{"formula": "orthorhombic Ag2O", "sg": "No. 72", "xc": "r2SCAN meta-GGA", "Ag 4d orbital occupancy per atom": 9.7, "VBM-referenced center of mass of the occupied Ag 4d partial DOS [eV]": -3.31, "O 2p orbital occupancy per atom": 5.1, "VBM-referenced center of mass of the occupied O 2p partial DOS [eV]": -3.79}
{"formula": "tetragonal Rh2CrGa", "sg": "No. 123", "xc": "r2SCAN meta-GGA", "Rh 4d orbital occupancy per atom": 8.4, "centroid of the occupied Rh 4d PDOS (EF = 0) [eV]": -2.94, "Cr 3d orbital occupancy per atom": 4.8, "centroid of the occupied Cr 3d PDOS (EF = 0) [eV]": -2.07, "Ga 4s orbital occupancy per atom": 1.1, "centroid of the occupied Ga 4s PDOS (EF = 0) [eV]": -7.64}
{"formula": "Ni2IrSn4", "sg": "C2/m", "xc": "r2SCAN meta-GGA", "Sn 5p orbital occupancy per atom": 2.6, "centroid of the occupied Sn 5p PDOS (EF = 0) [eV]": -3.64}
{"formula": "Sc5MnPt6", "sg": "Immm", "xc": "r2SCAN meta-GGA", "Sc 3d orbital occupancy per atom": 1.8, "centroid of the occupied Sc 3d PDOS (EF = 0) [eV]": -3.15, "Mn 3d orbital occupancy per atom": 5.4, "centroid of the occupied Mn 3d PDOS (EF = 0) [eV]": -3.59, "Pt 5d orbital occupancy per atom": 9.0, "centroid of the occupied Pt 5d PDOS (EF = 0) [eV]": -3.77}
{"formula": "SrFe2OSe2", "sg": "Pmmn", "xc": "r2SCAN meta-GGA", "Fe 3d orbital occupancy per atom": 6.4, "VBM-referenced center of mass of the occupied Fe 3d partial DOS [eV]": -3.39, "O 2p orbital occupancy per atom": 5.2, "VBM-referenced center of mass of the occupied O 2p partial DOS [eV]": -5.01, "Se 4p orbital occupancy per atom": 5.0, "VBM-referenced center of mass of the occupied Se 4p partial DOS [eV]": -3.77}
{"formula": "monoclinic CsRb2AsBr6", "sg": "No. 14", "xc": "r2SCAN+rVV10", "As 4p orbital occupancy per atom": 2.3, "Br 4p orbital occupancy per atom": 5.5, "VBM-referenced center of mass of the occupied Br 4p partial DOS [eV]": -1.29}
{"formula": "tetragonal LiBe2AlTe4", "sg": "No. 121", "xc": "r2SCAN+rVV10", "Al 3p orbital occupancy per atom": 1.8, "Te 5s orbital occupancy per atom": 1.6, "VBM-referenced center of mass of the occupied Te 5s partial DOS [eV]": -10.82, "Te 5p orbital occupancy per atom": 4.4, "VBM-referenced center of mass of the occupied Te 5p partial DOS [eV]": -2.26}
{"formula": "monoclinic Ca2TiTaN4", "sg": "No. 10", "xc": "r2SCAN meta-GGA", "Ti 3d orbital occupancy per atom": 2.3, "centroid of the occupied Ti 3d PDOS (EF = 0) [eV]": -4.06, "Ta 5d orbital occupancy per atom": 2.8, "centroid of the occupied Ta 5d PDOS (EF = 0) [eV]": -5.04, "N 2p orbital occupancy per atom": 4.4, "centroid of the occupied N 2p PDOS (EF = 0) [eV]": -4.28}
{"formula": "MgWB4", "sg": "P6/mmm", "xc": "r2SCAN meta-GGA", "W 5d orbital occupancy per atom": 4.8, "centroid of the occupied W 5d PDOS (EF = 0) [eV]": -4.62, "B 2p orbital occupancy per atom": 2.7, "centroid of the occupied B 2p PDOS (EF = 0) [eV]": -5.75}
{"formula": "cubic Ti2FeNi", "sg": "No. 225", "xc": "r2SCAN meta-GGA", "Ti 3d orbital occupancy per atom": 2.9, "centroid of the occupied Ti 3d PDOS (EF = 0) [eV]": -2.33, "Fe 3d orbital occupancy per atom": 6.9, "centroid of the occupied Fe 3d PDOS (EF = 0) [eV]": -2.09, "Ni 3d orbital occupancy per atom": 8.7, "centroid of the occupied Ni 3d PDOS (EF = 0) [eV]": -2.92}
{"formula": "orthorhombic Mg14NiSn", "sg": "No. 38", "xc": "r2SCAN meta-GGA", "Ni 3d orbital occupancy per atom": 9.1, "centroid of the occupied Ni 3d PDOS (EF = 0) [eV]": -1.29, "Sn 5s orbital occupancy per atom": 1.8, "centroid of the occupied Sn 5s PDOS (EF = 0) [eV]": -7.66, "Sn 5p orbital occupancy per atom": 4.1, "centroid of the occupied Sn 5p PDOS (EF = 0) [eV]": -3.13}
{"formula": "monoclinic Ba5Sb2P", "sg": "No. 15", "xc": "r2SCAN+rVV10", "Ba 5p orbital occupancy per atom": 6.0, "centroid of the occupied Ba 5p PDOS (EF = 0) [eV]": -14.33, "Sb 5s orbital occupancy per atom": 1.8, "centroid of the occupied Sb 5s PDOS (EF = 0) [eV]": -8.76, "Sb 5p orbital occupancy per atom": 4.9, "centroid of the occupied Sb 5p PDOS (EF = 0) [eV]": -1.98}